Calculated properties

trigonal TiVPb₂S₈ [P3̄m1] by LDA → density of states within about 0.4 eV of the Fermi level 0.425 states/eV per atom, spin polarisation near the Fermi level 44.20 %, largest spin moment on one atom 1.133 μB
trigonal InB₇P₆As₂ [P3m1], under biaxial strain of +1.6% in the (0001) plane, other dimensions fixed by r²SCAN+D3(BJ) → density of states within about 0.4 eV of the Fermi level 0.109 states/eV per atom, energy relative to the unstrained cell 7.859 meV/atom, mean in-plane stress, positive in tension 5.811 GPa
Hf3Zr2VN6 [P3m1], +1% biaxial strain in the (0001) plane by r²SCAN → density of states within about 0.4 eV of the Fermi level 0.416 states/eV per atom, energy relative to the unstrained cell 4.334 meV/atom, mean in-plane stress, positive in tension 5.748 GPa
hexagonal Nb₃AlN₂ [P6₃/mmc], -1% isotropic strain within the (0001) plane by r²SCAN → density of states within about 0.4 eV of the Fermi level 0.602 states/eV per atom, energy relative to the unstrained cell 2.898 meV/atom, mean in-plane stress, positive in tension -3.248 GPa
orthorhombic UCo₂Si₂ [Fmmm] by r²SCAN → density of states within about 0.4 eV of the Fermi level 0.670 states/eV per atom, spin polarisation near the Fermi level 17.06 %, largest spin moment on one atom 2.107 μB
rhombohedral Cr₃MnSe₈ [R3̄m], -4.5% isotropic strain within the (0001) plane by rev-vdW-DF2 → density of states within about 0.4 eV of the Fermi level 0.630 states/eV per atom, spin polarisation near the Fermi level 53.88 %, largest spin moment on one atom 2.766 μB, energy relative to the unstrained cell 27.22 meV/atom, mean in-plane stress, positive in tension -4.848 GPa
low-temperature orthorhombic La₂CuO₄ by AM05 → density of states within about 0.4 eV of the Fermi level 0.167 states/eV per atom
orthorhombic ordered Hf₀.₇₅Ti₀.₂₅TaSi [Amm2], +1% isotropic strain within the (001) plane by HSE06 → density of states within about 0.4 eV of the Fermi level 0.417 states/eV per atom, energy relative to the unstrained cell 3.832 meV/atom, mean in-plane stress, positive in tension 3.648 GPa